DFT results

DFT (PBEsol) gives Sr4SeS3 [#221] a mean electronic dielectric constant ε_∞ of 5.004, an isotropic average of the lattice thermal conductivity tensor at room temperature of 8.851 W/(m·K), an isotopically pure lattice thermal conductivity κ_pure at room temperature, averaged over x, y and z of 8.970 W/(m·K), a directionally averaged long-wavelength refractive index of 2.237 and a signed birefringence (n_ε − n_ω) of 0.000.